Crystal  Symmetry  Method  Atomic volume [A^3/atom]
MgGa4Al4  I4/mmm  r2SCAN meta-GGA  17.1
orthorhombic CaPdGa2Al  Imm2  r2SCAN meta-GGA  19.1
TiCl4·5H2O  C2/c  r²SCAN+rVV10  11.8
orthorhombic Sr2RhIrGa4  Amm2  r2SCAN meta-GGA  21.4
hexagonal RbTlY2S4  P-6m2  r²SCAN+rVV10  26.3
tetragonal LiAlGeS4  I-4  r2SCAN meta-GGA  21.5
cubic Mo3Zn3N  Fd-3m  r2SCAN meta-GGA  12.7
K2CaMgSb2  P-4m2  r²SCAN+rVV10  34.6